Calculated properties

Formula, System, Theory, Remark, Result
the gas-phase dissociative electron attachment e⁻ + WO2Cl2 → WOCl2 + O⁻, -, PBE0-D3(BJ)//ωB97X-D3(BJ), not checked against measurements; a ground state's spin is unsure, thermodynamic energy threshold E_thr at 0 K 5.53 eV
amorphous Ga-Zn-O with Ga:Zn = 1:2, "Ga atom (bonded to 4 O; 3.10 Å from the defect) at interstitial H (charge -1; as a hydroxyl; nearest metals Ga at 2.4 Å, Zn at 2.5 Å, Zn at 2.5 Å, Zn at 2.6 Å and Zn at 3.0 Å)", r2SCAN meta-GGA, "such values missed their lab check; a learned potential made the glass; it may ionize in a larger cell; metals trap two of the electrons, and in HSE06 such forms are almost never as stable as charge +1", ⁷¹Ga quadrupolar coupling constant C_Q 20.6 MHz; η (EFG) 0.55